Simulation summary

Within DFT-PBEsol, Sr4MgSe5 (R-3m) is found to have a mean electron mass of 0.40 m_e.
Y₂ScAu₃O₆ (yttrium scandium gold oxide) (C2/m) was studied in DFT-PBEsol (remark: doubtful), where its mean electron mass equals 0.37 m_e.
ordered CdSn₀.₅Ge₀.₅P₂ (I4̄) was studied in DFT-PBEsol, where its mean electron mass equals 0.06 m_e.
RbAuI₂ (rubidium gold iodide) (P6₃/mmc) was studied in DFT-PBEsol, where its mean electron mass equals 0.55 m_e.
ordered AlP₀.₂As₀.₂Sb₀.₆ (R3m) was studied in DFT-r2SCAN, where its mean electron mass equals 0.16 m_e.
Within DFT-r2SCAN, Ac4N2TeSeI2 (Cm) is found to have a mean electron mass of 0.39 m_e.
GaAl₂As₂Bi (Cm) was studied in DFT-r2SCAN, where its mean electron mass equals 0.06 m_e.
Na₃Tl₂InO₆ (sodium thallium indium oxide) (C2/m) was studied in DFT (LDA), where its mean electron mass equals 0.24 m_e.